formula & space group & theory & remark & bulk/shear modulus ratio & longitudinal sound velocity vL [km/s] & transverse wave speed cT [km/s] & average sound velocity [km/s] & Debye temperature [K] & minimum phonon thermal conductivity [W/m-K] \\
\hline
tetragonal CuIr5La8 & I-4, no. 82 & DFT-r2SCAN & metallic, and in good metals electrons carry most of the heat & 3.88 & 3.02 & 1.32 & 1.49 & 149 & 0.36 \\
tetragonal Cu2Bi2SrO4Te2 & I4/mmm, no. 139 & r²SCAN+rVV10 & metallic, and in good metals electrons carry most of the heat & 1.78 & 3.24 & 1.84 & 2.04 & 226 & 0.53 \\
Ba2TeSe & Pmmn & r²SCAN+rVV10 & - & 1.73 & 3.55 & 2.03 & 2.26 & 197 & 0.36 \\
orthorhombic La5Ge6 & Cmmm, no. 65 & DFT-r2SCAN & metallic, and in good metals electrons carry most of the heat & 1.86 & 4.23 & 2.36 & 2.63 & 264 & 0.57 \\
cubic InRhZrMg & F-43m, no. 216 & DFT-r2SCAN & - & 2.50 & 4.97 & 2.54 & 2.84 & 323 & 0.81 \\
monoclinic C18H8N2 & P2_1/c, no. 14 & r²SCAN+rVV10 & - & 2.00 & 3.74 & 2.05 & 2.28 & 305 & 0.88 \\
PtAuZn2 & P4/mmm & DFT-r2SCAN & metallic, and in good metals electrons carry most of the heat & 4.60 & 3.75 & 1.54 & 1.74 & 211 & 0.63 \\
monoclinic Sr6S5 & C2/m, no. 12 & r²SCAN+rVV10 & - & 1.48 & 4.95 & 2.95 & 3.27 & 314 & 0.63 \\
rhombohedral BiI3 & R-3, no. 148 & r²SCAN+rVV10 & - & 1.74 & 1.93 & 1.10 & 1.22 & 104 & 0.19 \\
cubic RhFe15 & Pm-3m, no. 221 & DFT-r2SCAN & metallic, and in good metals electrons carry most of the heat & 3.07 & 5.67 & 2.70 & 3.04 & 396 & 1.2 \\
Rb2CdPb & Cmcm & DFT-r2SCAN & - & 1.96 & 2.11 & 1.16 & 1.29 & 110 & 0.20 \\
orthorhombic GaHf3C & Cmcm, no. 63 & DFT-r2SCAN & metallic, and in good metals electrons carry most of the heat & 1.42 & 5.02 & 3.03 & 3.35 & 388 & 0.93 \\
tetragonal Zn2Pt5Mg & I4/mmm, no. 139 & DFT-r2SCAN & metallic, and in good metals electrons carry most of the heat & 2.88 & 4.27 & 2.08 & 2.34 & 284 & 0.78 \\
SrLa5Sn3 & P63/mcm & DFT-r2SCAN & metallic, and in good metals electrons carry most of the heat & 1.83 & 3.51 & 1.97 & 2.19 & 204 & 0.40 \\
tetragonal Ga2Pt2NiFeTi2 & P-4m2, no. 115 & DFT-r2SCAN & metallic, and in good metals electrons carry most of the heat & 4.18 & 4.75 & 2.02 & 2.29 & 283 & 0.84 \\
orthorhombic Sn3Ag3Sc2 & Pmmm, no. 47 & DFT-r2SCAN & metallic, and in good metals electrons carry most of the heat & 2.52 & 4.01 & 2.04 & 2.29 & 249 & 0.60 \\